Calculated properties

| crystal | symmetry | system | method | remark | vacuum work function [eV] |
|---|---|---|---|---|---|
| Co3RbO6 | - | thin film exposing the (010) face, thickness ≈ 13 Å, indices referred to the ordered cell, Ir substituted for the outermost Co | N12 | - | 4.53 |
| CuSrGe(11-20) slab | P63/mmc | film thickness 4.1 Å | r²SCAN+SOC | - | 3.25 |
| Ca3Zn | Pnma | (100) surface, 7.9 Å film | PBEsol | - | 2.55 |
| Hg2CuTi-type CoMn2Ge(110) slab | - | film thickness 8.0 Å | vdW-DF-cx | doubtful | 4.43 |
| Ni4YbAs2(001) slab | P42/mnm | film thickness 3.7 Å | r²SCAN | - | 4.12 |
| Pt4Pd4Bi | I4/mmm | (100) surface, 16.9 Å film | HSE06 | - | 4.86 |
| PtFeHf2Sb2(110) slab | I-42d | film thickness 8.8 Å | vdW-DF-cx | - | 3.90 |
| SnPd2Pt2(110) slab | C2/m | film thickness 10.2 Å | r²SCAN+SOC | - | 4.85 |